Simulation summary

Ba3Er4O9 (R32, #155) | r²SCAN | in-plane (ab) electron effective mass 1.3 m_e | c-axis electron effective mass 0.63 m_e
C10H10Cl2O3 (P21, #4) | r²SCAN+rVV10 | effective mass of electrons at an angle of 4° to the crystallographic c axis 2.1 m_e | effective mass of electrons along the crystallographic b axis 3.2 m_e | electron effective mass at 4° from the normal to the bc plane 32 m_e
RbNaNiP2 (Cmcm, #63) | r²SCAN | electron m* (∥ a) 0.89 m_e | c-axis electron effective mass 1.4 m_e | effective mass of electrons along the crystallographic b axis 2.0 m_e
HgUBr6 (P-1, #2) | r²SCAN+U | me* at 19° from b 21 m_e | electron effective mass at 13° from the normal to the bc plane 25 m_e | electron effective mass me* at 23° from the (001) normal 26 m_e
Na2In2S3 (C2/m, #12) | r²SCAN | effective mass of electrons along the crystallographic b axis 0.27 m_e | electron effective mass at 2° from the normal to the bc plane 0.28 m_e | effective mass of electrons at an angle of 2° to the crystallographic c axis 0.38 m_e
CaNi2F6 (P-31m, #162) | r²SCAN+U | in-plane (ab) electron effective mass 10 m_e | c-axis electron effective mass 7.0 m_e
CaIn2HfO6 (R3, #146) | r²SCAN | in-plane (ab) electron effective mass 0.39 m_e | c-axis electron effective mass 0.36 m_e
Bi3O4At (P4/mmm) | r²SCAN | in-plane (ab) electron effective mass 0.14 m_e | c-axis electron effective mass 0.62 m_e
Zn4MnTe5 (P3m1, #156) | r²SCAN+rVV10 | in-plane (ab) electron effective mass 3.1 m_e | c-axis electron effective mass 44 m_e
SrUCl6 (R-3, #148) | r²SCAN+U | in-plane (ab) electron effective mass 39 m_e | c-axis electron effective mass 44 m_e
Cs2KMg2F7 (I4/mmm) | r²SCAN | in-plane (ab) electron effective mass 0.64 m_e | c-axis electron effective mass 26 m_e
thallium(I) metavanadate (Pbcm, #57) | r²SCAN | effective mass of electrons along the crystallographic b axis 3.8 m_e | c-axis electron effective mass 5.5 m_e | electron m* (∥ a) 27 m_e
NdSmGeI2 (P3m1, #156) | r²SCAN+rVV10 | in-plane (ab) electron effective mass 0.21 m_e | c-axis electron effective mass 1.2 m_e
Li4GdSbO6 (C2, #5) | r²SCAN | effective mass of electrons at an angle of 10° to [10−1] 0.67 m_e | effective electron mass m*e (⊥ to that direction) 0.46 m_e
C5H4ClGeNOS (P21/c, #14) | r²SCAN+rVV10 | electron effective mass me* at 7° from the (001) normal 4.3 m_e | electron mass 7° off the a-axis 7.4 m_e | effective mass of electrons along the crystallographic b axis 9.2 m_e
Li3Co3FeO8 (C2/m, #12) | r²SCAN+U | electron mass 4° off the a-axis 1.5 m_e | effective mass of electrons along the crystallographic b axis 2.7 m_e | electron effective mass me* at 4° from the (001) normal 5.7 m_e
Sr4Hf3O10 (I4/mmm, #139) | r²SCAN | in-plane (ab) electron effective mass 0.36 m_e | c-axis electron effective mass 24 m_e
SrGe2Br6 (P21/c, #14) | r²SCAN+rVV10 | electron mass 4° off the a-axis 0.89 m_e | effective mass of electrons along the crystallographic b axis 0.90 m_e | electron effective mass me* at 4° from the (001) normal 5.8 m_e
C40 chromium disilicide | r²SCAN | in-plane (ab) electron effective mass 0.89 m_e | c-axis electron effective mass 1.6 m_e [measured: electron mass 7 m_e (C40, density-of-states, approximate)]
Sc3PuS6 (P21/m, #11) | r²SCAN | effective mass of electrons along the crystallographic b axis 0.77 m_e | effective mass of electrons at an angle of 3° to the crystallographic c axis 4.3 m_e | electron effective mass at 3° from the normal to the bc plane 26 m_e
K2Ba3Cu2Sb2S10 (C2/m, #12) | r²SCAN+rVV10 | effective mass of electrons along the crystallographic b axis 0.58 m_e | electron effective mass me* at 5° from the (001) normal 0.92 m_e | electron mass 5° off the a-axis 2.6 m_e
CuCoPdO4 (Imma, #74) | r²SCAN+U | electron m* (∥ a) 0.70 m_e | effective mass of electrons along the crystallographic b axis 1.1 m_e | c-axis electron effective mass 1.1 m_e
Ti2VO6 (P42/mnm, #136) | r²SCAN+U | in-plane (ab) electron effective mass 4.4 m_e | c-axis electron effective mass 4.5 m_e
Tl3NpBr7 (Cm, #8) | r²SCAN+rVV10 | effective mass of electrons at an angle of 2° to [101] 8.7 m_e | effective mass of electrons along the crystallographic b axis 28 m_e
Lu3NbO7 (P-1) | r²SCAN | effective mass of electrons at an angle of 16° to the crystallographic c axis 1.2 m_e | effective mass of electrons (17° from the normal to the a–c plane) 2.6 m_e
C12H15N3O (P-1, #2) | r²SCAN+rVV10 | me* at 3° from b 3.4 m_e | electron effective mass at 11° from the normal to the bc plane 14 m_e | effective mass of electrons at an angle of 12° to the crystallographic c axis 30 m_e
Rb3Sc2TiSe6 (C2/m, #12) | r²SCAN+rVV10 | effective mass of electrons along the crystallographic b axis 0.88 m_e | effective mass of electrons at an angle of 21° to [101] 1.2 m_e | effective mass of electrons at an angle of 11° to [10−1] 2.3 m_e
ScPS4 (P-1) | r²SCAN+rVV10 | electron mass 25° off the a-axis 0.81 m_e | effective mass of electrons (25° from the normal to the a–c plane) 1.0 m_e | electron effective mass me* at 17° from the (001) normal 5.1 m_e
C17H16INO2 (P21, #4) | r²SCAN+rVV10 | effective mass of electrons along the crystallographic b axis 1.9 m_e | electron m* (∥ a) 13 m_e
K2Na3TlBr6 (C2/m, #12) | r²SCAN+rVV10 | c-axis electron effective mass 0.48 m_e | effective mass of electrons along the crystallographic b axis 0.87 m_e
Sr3Sc2TeO9 (P-3m1, #164) | r²SCAN | in-plane (ab) electron effective mass 1.1 m_e | c-axis electron effective mass 1.2 m_e
diselenium pentoxide (P21/c, #14) | r²SCAN+rVV10 | effective mass of electrons at an angle of 2° to the crystallographic c axis 0.68 m_e | effective mass of electrons along the crystallographic b axis 1.1 m_e | electron effective mass at 2° from the normal to the bc plane 6.8 m_e